DFT results

| compound | symmetry | case | functional | remark | result |
|---|---|---|---|---|---|
| LaCoH6 | R-3m | Zr substituting for La, 1 in 4 | DD-r2SCANH | doubtful | total spin magnetic moment of the cell 0.250 Bohr magnetons; maximum site-projected spin moment 0.111 Bohr magnetons |
| O6PbRu2 | P-31m, trigonal | neutral Pb_Ru, 27 atoms/cell | r2SCAN+rVV10 | doubtful: the moment doesn't fit the electron count, so bands are partly filled on this k-mesh | total spin magnetic moment of the cell 2.148 Bohr magnetons; maximum site-projected spin moment 1.442 Bohr magnetons |
| RbCaCl3 | R3c | neutral Cl vacancy, 30-atom cell | PBEsol+D3 | doubtful | total spin magnetic moment of the cell 0.000 Bohr magnetons; maximum site-projected spin moment 0.000 Bohr magnetons |
| Ti2Fe3Sb2 | R3m | neutral H interstitial, 28-atom cell | r2SCAN | doubtful: the moment doesn't fit the electron count, so bands are partly filled on this k-mesh | total spin magnetic moment of the cell 14.11 Bohr magnetons; maximum site-projected spin moment 2.447 Bohr magnetons |
| AgCl7Cs2 | C2/m, monoclinic | neutral V_Cl (4-fold site), 30 atoms/cell | HSEsol | - | total spin magnetic moment of the cell 1 Bohr magnetons |
| wurtzite-stannite Cu2GeS4Zn | Pmn21, orthorhombic | Co_Cu, 25% Co substitution | PBEsol+SOC | - | total spin magnetic moment of the cell 2.002 Bohr magnetons; maximum site-projected spin moment 1.745 Bohr magnetons; maximum absolute site-resolved orbital moment m_orb 0.174 Bohr magnetons |
| Ba3SrNb2O9 | P-3m1 | Sc substituting for Ba (12-fold site), 1 in 9 | WC | doubtful: the moment doesn't fit the electron count, so bands are partly filled on this k-mesh | total spin magnetic moment of the cell 0.726 Bohr magnetons; maximum site-projected spin moment 0.078 Bohr magnetons |
| chalcopyrite CuGaTe2 | I-42d | Mo substituting for Ga, 1 in 10 | r2SCAN | - | total spin magnetic moment of the cell 1 Bohr magnetons; maximum site-projected spin moment 0.823 Bohr magnetons |
| SrAgO2 | C2/m | Pt substituting for Ag (10-fold site), 1 in 6 | PBEsol | - | total spin magnetic moment of the cell 0.991 Bohr magnetons; maximum site-projected spin moment 0.414 Bohr magnetons |
| antiferrodistortive O3SrTi | - | Re_Sr, 1-in-8 replacement | HSE06 | doubtful | total spin magnetic moment of the cell 2.998 Bohr magnetons |
| NbVO5 | Pnma | Mn substituting for Nb, 1 in 4 | r2SCAN | - | total spin magnetic moment of the cell 2 Bohr magnetons; maximum site-projected spin moment 2.366 Bohr magnetons |
| F6NiRh | R-3, rhombohedral | O_F, 16.7% O substitution | r2SCAN+rVV10 | - | total spin magnetic moment of the cell 4 Bohr magnetons; maximum site-projected spin moment 1.819 Bohr magnetons |